{"formula": "Ta4CO2N", "sg": "P4/mmm, no. 123", "xc": "PBEsol", "theoretical energy band gap [eV]": 0.00}
{"formula": "InYPo2", "sg": "R-3m, no. 166", "xc": "TM", "mean atomic volume [Å³/atom]": 34.4}
{"formula": "SiS", "sg": "Cmc21", "case": "+1.5% uniaxial strain along [100]", "xc": "r2SCAN+D3(BJ)", "mean atomic volume [Å³/atom]": 22.2}
{"formula": "Ag2HgGeS2Se2", "sg": "Fmm2", "xc": "MACE-MPA-0+D3(BJ) (machine-learned potential)", "mean atomic volume [Å³/atom]": 24.6}
{"formula": "Pd4Ag5", "sg": "C2/m, no. 12", "xc": "MS0", "remark": "doubtful: it includes the strain energy of another functional's geometry", "E_form [eV atom⁻¹]": -0.02}
{"formula": "krypton (Kr)", "sg": "Fm-3m, no. 225", "xc": "rev-vdW-DF2", "median energy of optical transitions [eV]": 12.37, "energy relative to hcp [meV per atom]": 0.02}
{"formula": "RuCuAl4", "sg": "C2/m", "xc": "HSE06", "remark": "doubtful: it includes the strain energy of another functional's geometry", "E_form [eV atom⁻¹]": -0.45}
{"formula": "Zr2N2O", "sg": "C2/m, no. 12", "xc": "PBEsol", "theoretical energy band gap [eV]": 1.73}
{"formula": "PbAs", "sg": "C2/m, no. 12", "case": "-4.5% uniaxial strain along [001]", "xc": "r2SCAN+rVV10", "longest As–neighbour distance in the first coordination sphere [Å]": 2.420, "mean transverse strain ε_trans [%]": 1.228}
{"formula": "ordered RbTe0.75Se0.25", "sg": "Pm, no. 6", "case": "-3% biaxial strain in the (001) plane", "xc": "PET-OMAD-S+D3(BJ) (machine-learned potential)", "E_strain [meV per atom]": 8.869, "⟨σ∥⟩ (tension positive) [GPa]": -1.568}
{"formula": "ZrSeTe", "sg": "P2_1/m, no. 11", "xc": "r2SCAN+D3(BJ)", "density [g/cc]": 5.736, "average nearest-neighbour interatomic distance [Å]": 2.752}
{"formula": "VReFe4", "sg": "F-43m, no. 216", "xc": "r2SCAN", "near-Fermi-level density of states (DOS, window half-width ≈ 0.2 eV) [states/eV per atom]": 0.944, "spin polarisation of the electronic states near the Fermi level [%]": -1.11, "maximum local spin moment [μ_B]": 2.656}